| Crystal | Symmetry | Case | Theory | Remark | Result |
|---|---|---|---|---|---|
| Cd₃HgZn₂Te₃Se₃ | Cm, monoclinic | - | PBEsol | - | G_VRH 17.50 GPa; isotropic Young's modulus in the Voigt–Reuss–Hill (VRH) scheme 46.91 GPa; highest zone-center phonon frequency of the computed cell 206.8 cm-1; mixing energy relative to Cd₃HgZn₂Te₆ and Cd₃HgZn₂Se₆ in the Cm structure 10.59 meV atom⁻¹; Poisson's ratio (Voigt–Reuss–Hill average) 0.340; longitudinal wave velocity of the polycrystalline aggregate 3.431 km/s |
| WF₃ | C2/m, monoclinic | - | r2SCAN+rVV10 | - | d_min(W–first shell) 2.052 Å; maximum distance from W to its first-shell neighbors 2.055 Å |
| ZrCuInAl | Pmmm | - | PBEsol | - | volume 17.4 Å³/atom |
| Ti₃Zn₂Ga | P4/mmm, tetragonal | +1.5% biaxial (001) strain at constant perpendicular cell length | PET-OMat-S (machine-learned potential) | without LO-TO splitting | highest Γ-point phonon frequency 236 cm-1 |
| GaB₄P₄Sb | I4̄, tetragonal | - | MS-B86bl | - | hole effective mass m_h* harmonically averaged over directions 0.381 m_e |
| YCuMo₂O₈ | P1̄, triclinic | - | r²SCAN | without LO-TO splitting | highest Γ-point phonon frequency 883 cm-1 |
| Mg3RhCu2 | P-3m1 | - | AM05 | - | volume 14.8 Å³/atom |
| HgPbS₂ | P4̄m2, tetragonal | - | PBE0+SOC | - | theoretical bandgap 1.80 eV |
| ZrGeO₄ | Cmmm, orthorhombic | -3% biaxial strain parallel to (001) | GAM | - | static dielectric constant ε_0 32.6 |
| Nb₈Mn | I4/mmm, tetragonal | - | r²SCAN | - | volume 17.2 Å³/atom |
| Na₂CsNbO₄ | I4̄2m, tetragonal | -2% biaxial strain parallel to (001) | BLYP+D3(BJ) | - | lowest zone-centre optic mode frequency (negative when imaginary) 92.22 cm-1; mean clamped-ion dielectric constant 2.989; directionally averaged long-wavelength refractive index 1.729; n_e − n_o 0.011 |
| Cs2KMoF6 | Fm-3m | - | HSE06 | - | magnetic moment per atom 0.30 μ_B/atom |
| ordered Ba₀.₇₅Sr₀.₂₅ | P4/mmm, tetragonal | - | TPSS | doubtful: the average over energy may be far from the value at the Fermi level itself, and can even change the other way | DOS within ~0.2 eV of E_F 1.359 states/eV per atom |
| CoGe | Pnma, orthorhombic | - | MS1 | - | DOS within ~0.4 eV of E_F 0.615 states/eV per atom |
| ordered In₀.₂₅Ga₀.₂₅Al₀.₅P | Amm2, orthorhombic | - | HSEsol | - | volume 21.3 Å³/atom |
| RhSn₂ | I4/mcm, tetragonal | - | HSE06 | without LO-TO splitting | highest Γ-point phonon frequency 236 cm-1 |
| CdHgSe2 | P4/mmm | - | HSE06 | - | DOS within ~0.4 eV of E_F 0.237 states/eV per atom; highest zone-center phonon frequency of the computed cell 154.1 cm-1 |
| Si3GeC6 | Cm | +1.5% biaxial strain in the (100) plane, other dimensions held | RS-DDH | - | theoretical bandgap 1.34 eV |
| ordered HfTe₀.₅Se₀.₅ | Pc, monoclinic | - | optB88-vdW | doubtful: it includes the strain energy of another functional's geometry | E_f -0.84 eV atom⁻¹ |
| LaCuPb | P63mc | on the lattice of LaAgPb | PBEsol | - | lowest zone-centre optic mode frequency (negative when imaginary) 66.21 cm-1 |
| Hf₂TiSe₃Te₃ | P3m1, trigonal | uniaxial [112̄0] strain of +1.5% | r2SCAN+D3(BJ) | - | volume 27.1 Å³/atom |
| KInO₂ | P6₃/mmc, hexagonal | -1% biaxial strain parallel to (112̄0) | HSE06 | - | lowest zone-centre optic mode frequency (negative when imaginary) 54.22 cm-1 |
| Mg₈Cu₂AlZn | P422, tetragonal | - | r²SCAN | - | volume 18.9 Å³/atom |
| CaMg2Sb2 | P-3m1 | +2% biaxial strain in the (0001) plane | PBEsol | - | ε_zz (z normal to the (0001) plane) -1.331 % |